First-principles data

formula; symmetry; system; functional; result
LiBaInCl6; P312, no. 149; -; AM05; "calculated widest gap near the Fermi level 3.691 eV; calculated gap between filled and empty levels 3.691 eV"
NaSr4B3N6; Im-3m; neutral B-on-N antisite, 28-atom cell; DD-RSH-CAM; "calculated widest gap near the Fermi level 2.793 eV; calculated gap between filled and empty levels 2.793 eV; net spin moment of the cell 2 μB; largest spin moment on one atom 0.322 μB"
In3Ga4P6As; Cm; -; GW (G₀W₀@HSE06); "calculated widest gap near the Fermi level 1.952 eV; calculated gap between filled and empty levels 1.952 eV"
PbSnSSe; Cm; Al substituting for Sn (5-fold site), 1 in 6; HSE06 hybrid DFT; "calculated widest gap near the Fermi level 1.028 eV; calculated gap between filled and empty levels 0.000 eV"